adsorbed AlH(CH₃)Br on Al-terminated Al₃Ta(110); RPBE//rev-vdW-DF2 (remark: the same calculation in rev-vdW-DF2 missed its lab check); adsorption energy (negative if bound) -1.36 eV; formation energy (against Al(s), HBr(g), CH4(g) and H2(g)) -1.36 eV
acetone adsorbed on bare β-Mo2N(001), coverage 0.69 per nm², intact; rev-vdW-DF2 (remark: the same calculation in r2SCAN+rVV10 missed its lab check; the surface is metastable, as it has a lower form); adsorption energy (negative if bound) -1.66 eV
Si(NCO)₄ adsorbed on the hydroxylated α-Al₂O₃ (0001) surface (15.3 bridging OH nm⁻²), adsorbed without dissociation, 0.73/nm²; r2SCAN+rVV10 (remark: not checked against measurements); adsorption energy (negative if bound) -0.98 eV
HCl adsorbed on the clean GaP(110) surface, adsorbed without dissociation, 0.80/nm²; HSE06-D3//r2SCAN+rVV10 (remark: the same calculation in r2SCAN+rVV10 missed its lab check; at best metastable, as a reacted form is lower in r2SCAN+rVV10); adsorption energy (negative if bound) -0.39 eV
N₂H₄/r-TiO₂(110) (clean), adsorbed without dissociation, 0.87/nm²; ωB97M-V//r2SCAN+rVV10 (remark: depends on the slab's thickness); adsorption energy (negative if bound) -1.97 eV
AlMe2Cl adsorbed on bare TiN(100), coverage 0.86 per nm², intact; RPA@PBEsol//r2SCAN+rVV10 (remark: not checked against measurements; counts from the monomer, though the vapour can be largely dimers); adsorption energy (negative if bound) -2.05 eV
pyridine adsorbed on 4H-SiC(0001), with one OH on each top Si atom, coverage 1.02 per nm², intact; r2SCAN+rVV10 (remark: not checked against measurements; an idealized termination); adsorption energy (negative if bound) -0.50 eV
CH₄ over Ru(0001) partly covered by a (2×2) O adlayer of one-quarter monolayer in hcp threefold hollows, adsorbed without dissociation, 0.99/nm²; r2SCAN+rVV10 (remark: not checked against measurements); adsorption energy (negative if bound) -0.37 eV
AlMe2Cl adsorbed on amorphous SiO2 with 2.1 OSiMe3 and 2.1 OH per nm², adsorbed without dissociation, 0.69/nm²; RPA+rSE@PBEsol//r2SCAN+rVV10 (remark: not checked against measurements; distant slab atoms move, so it may depend on the cell's size; one small patch, and a learned potential made the glass; counts from the monomer, though the vapour can be largely dimers; the surface is metastable, as it has a lower form); adsorption energy (negative if bound) -1.31 eV
aniline adsorbed on hydroxylated hexagonal La2O3(0001), with 10.0 OH per nm², adsorbed without dissociation, 0.83/nm²; RPBE-D3//r2SCAN+rVV10 (remark: not checked against measurements; one of several forms of this termination; the surface is metastable, as it has a lower form; a bond of the surface opens); adsorption energy (negative if bound) -1.03 eV
CH₄ adsorbed on Si(111)-(1×1)-Cl with monolayer Cl termination of the top Si atoms, adsorbed without dissociation, 0.87/nm²; RPBE-D3//r2SCAN+rVV10 (remark: not checked against measurements); adsorption energy (negative if bound) -0.11 eV
trimethyl(pyrrolidino)silane adsorbed on amorphous Si3N4 with 4.3 NH2 and 4.3 NH per nm², adsorbed without dissociation, 0.86/nm²; HSE06-D3//r2SCAN+rVV10 (remark: not checked against measurements; one small patch, and a learned potential made the glass; the surface is metastable, as it has a lower form); adsorption energy (negative if bound) -0.94 eV
MoO₂Cl₂(ads) on NH-precovered Mo(110) with a NH areal density of 7.1 × 10^14 cm⁻², surface cell area 1.12 nm²; r2SCAN+rVV10//rev-vdW-DF2 (remark: the same calculation in rev-vdW-DF2 missed its lab check on clean surfaces; the layer rearranges into a higher form than its reference, and a lower one may exist; an adsorbed state may be short-lived; it may split as it lands; the layer has a lower arrangement that the search missed; the search may have missed a lower arrangement of the layer); adsorption energy (negative if bound) -4.85 eV; change in adsorption energy from the clean surface (positive if weaker) 0.72 eV
AlMe2Cl adsorbed on hydroxylated monoclinic HfO2(001), with 7.6 bridging OH per nm², coverage 0.95 per nm², intact; r2SCAN+rVV10 (remark: not checked against measurements; counts from the monomer, though the vapour can be largely dimers); adsorption energy (negative if bound) -2.28 eV
c-C(CH₂)CHCHCHCH adsorbed on HfSi(210) with Si termination (cell axes b < c < a); r2SCAN+rVV10//rev-vdW-DF2 (remark: the same calculation in rev-vdW-DF2 missed its lab check); adsorption energy (negative if bound) -2.63 eV; formation energy (against CH4(g) and H2(g)) 6.20 eV
CO₂ adsorbed on the clean MgO(100) surface, adsorbed without dissociation, 0.71/nm²; rev-vdW-DF2//r2SCAN+rVV10; adsorption energy (negative if bound) -0.55 eV